First-principles data

| Compound | Space group | Case | Functional | Work function [eV] |
|---|---|---|---|---|
| TbCoGe | Pnma | (101) surface | r2SCAN | 2.99 |
| intermetallic ZrTi | Pm-3m | (110) facet | r2SCAN+rVV10 | 4.22 |
| intermetallic Mg2HfIn3 | Cmmm | (151) facet | r2SCAN | 3.85 |
| intermetallic PdBi | P63/mmc | (20-21) facet | r2SCAN | 4.28 |
| CaPd5Ge2 (calcium palladium germanide) | Immm | (100) facet | r2SCAN | 4.15 |
| intermetallic Co3Pd | P63/mmc | (0001) facet | r2SCAN | 4.82 |
| Cu3Au-type Pt3Sn | - | (211) facet | r2SCAN | 5.00 |
| Nb5B6 (niobium boride) | Cmmm | (101) facet | r2SCAN | 4.15 |
| intermetallic La3Pd4Zn4 | Immm | (114) facet | PBEsol | 3.44 |
| C15 Laves phase CeIr2 | - | (331) facet | PBEsol | 3.62 |
| HfTi4N4 (hafnium titanium nitride) | C2/m | (101) facet | r2SCAN+rVV10 | 3.11 |
| intermetallic TaCo4Al3 | I4/mmm | (100) facet | r2SCAN | 4.69 |